Q: What does DFT-PBE give for scandium indium gallium nitride (Sc3InGaN5) (Cm, no. 8)?
A: The calculated E_gap is 1.07 eV.

Task: estimate the DFT-PBEsol result for Sn3GeHfSiN8 (Pm).
Answer: calculated E_gap 1.02 eV